## tetragonal beta-bismuth oxide
GGA-PBE results
D_calc: 8.25 g/cc
E_compound − E_competing phases: 16 meV per atom
energy of cohesion: 4.06 eV/atom
experiment: density 9.17 g/cm³ (β, metastable phase); Bi2O3 (P21/c): cohesive energy 3.61 eV per atom (heats of formation)

## TiZrN₂ in R-3m, rhombohedral
r²SCAN results
D_calc: 6.43 g/cc
E_compound − E_competing phases: 52 meV per atom
energy of cohesion: 6.88 eV/atom
N(EF): 0.39 per eV per atom

## LaOS in Cmce, orthorhombic
vdW-DF-cx results
D_calc: 5.45 g/cc
E_compound − E_competing phases: -14 meV per atom

## Mn₄ScY in F-43m, cubic
r²SCAN results
D_calc: 5.19 g/cc
E_compound − E_competing phases: 8 meV per atom
energy of cohesion: 3.61 eV/atom
N(EF): 0.63 per eV per atom

## HfPd2 in I4/mmm
r²SCAN results
D_calc: 12.87 g/cc
E_compound − E_competing phases: 9 meV per atom
energy of cohesion: 5.67 eV/atom
N(EF): 0.58 per eV per atom

## BiTl₂F₅ in Cmcm, orthorhombic
r²SCAN results
D_calc: 7.87 g/cc
E_compound − E_competing phases: 32 meV per atom
energy of cohesion: 3.59 eV/atom

## Nb₂CaO₄ in Pnnm, orthorhombic
GGA-PBE results
D_calc: 5.39 g/cc
E_compound − E_competing phases: 51 meV per atom
energy of cohesion: 6.68 eV/atom

## BiIrS in P213
r2SCAN+rVV10 results
D_calc: 12.31 g/cc
E_compound − E_competing phases: -52 meV per atom
energy of cohesion: 4.77 eV/atom
experiment: density 12.41 g/cm³ (pyrite type, 298 K, ordered, X-ray density)